Calculated properties

Calculations on Ca3As2F4 in Pmm2 with HSE06 yield a calculated energy gap of 0.00 eV.
With DD-RSH-CAM with spin-orbit coupling, we obtain for ordered Cs2Te1.5S1.5 in P2_1/m a calculated energy gap of 2.32 eV.
Calculations on PoTe in Cmcm with rev-vdW-DF2 yield a calculated energy gap of 0.00 eV.
Calculations on MgBe3Se4 in I-42m with DD-RSH-CAM with spin-orbit coupling yield a calculated energy gap of 3.91 eV.
Calculations on HfOCl2 in Immm with HSE06 yield a calculated energy gap of 3.85 eV.
Calculations on SrGe(BO3)2 in R-3 with HSE06 yield a calculated energy gap of 6.46 eV.
With HSE06, we obtain for Sc2WO6 in P321 a calculated energy gap of 4.62 eV.
With HSE06, we obtain for Na2WO3(TeO3) in P2_13 a calculated energy gap of 4.89 eV.